Calculated properties

We ran r²SCAN+rVV10, from the optical spectrum on La2Sn3Bi3 in Pmmm and found that its plasma energy of the free electrons is 6.23 eV.
We ran r²SCANh on BaTa4O6 in P4/mmm and found that its energy of formation is -2.68 eV/atom.
We ran DFT (r2SCAN) on CaNi4Cu8 in I4/mmm and found that its highest vibration at Γ, without the longitudinal shift is 341 cm⁻¹, its lowest optical vibration is 102 cm⁻¹ and its frequency of Ca in step with its own copies is 193.3 cm⁻¹.
When thorium(IV) nitride in R-3m is calculated with DFT (r2SCAN), the electronic permittivity by r2SCAN is 8.05.